Simulation summary

FeGa8Tb2 (P4/mmm) was studied in r2SCAN meta-GGA, where its highest spin magnetic moment μ_spin in any atom-centred sphere with 4f moments left out equals 2.05 μ_B.
Tm2Cu2O5 (Pna21) was studied in r2SCAN+U, where its highest spin magnetic moment μ_spin in any atom-centred sphere with 4f moments left out equals 0.67 μ_B, its average spin splitting in the highest 1 eV of occupied states equals 0.009 eV, its average spin splitting within 1 eV above the conduction band minimum equals 0.00 eV and its total energy of the lowest non-AM ordering minus that of the lowest AM ordering equals 0.3 meV per magnetic atom.